DFT results

crystal, space group, system, method, remark, result
cubic Ir (iridium), "Fm-3m, No. 225", "H interstitial (H_i), competing low-energy geometry, H–Ir coordination number 4, d(H–nearest ideal Ir site) = 1.67 Å", r2SCAN meta-GGA, -, Bader charge on H -0.16 e; H Bader volume 2.2 Å^3
amorphous 1:3:2 indium-gallium-zinc oxide, -, "O atom (bonded to 1 In, 2 Ga and 1 Zn; to 1 In, 1 Ga and 1 Zn without the defect; 3.86 Å from the defect) at an O vacancy (charge 0; the missing O was bonded to 2 In and 1 Ga; nearest metals Ga at 1.6 Å, In at 1.7 Å, In at 2.2 Å, Zn at 2.7 Å and Ga at 2.7 Å)", HSE06 on r2SCAN geometries, "such values missed their lab check; a learned potential made the glass; the sign means little, as η is near 1", ¹⁷O quadrupolar coupling constant C_Q 3.53 MHz
diffusion of the Ni vacancy along the Σ5 (310)[001] symmetric tilt grain boundary in CsCl-type NiAl, -, -, RPBE, not checked against measurements, energy of the defect at the boundary minus that of the same defect in bulk NiAl -0.06 eV
amorphous 3:1:2 indium-gallium-zinc oxide, -, "In atom (bonded to 5 O; to 6 O without the defect; 2.60 Å from the defect) at an O vacancy (charge +2; the missing O was bonded to 1 In, 1 Ga and 2 Zn; nearest metals Zn at 2.0 Å, Zn at 2.3 Å, In at 2.6 Å, Ga at 2.6 Å and In at 3.3 Å)", r2SCAN meta-GGA, "not checked against measurements; a learned potential made the glass; without the cell's charged background, about 0.2 eV higher per unit of positive charge; with the core hole its sign may differ", initial-state In 1s core-level binding energy shift relative to the In average in the defect-free film 0.32 eV; defect-induced initial-state shift in the In 1s binding energy of the same atom 0.35 eV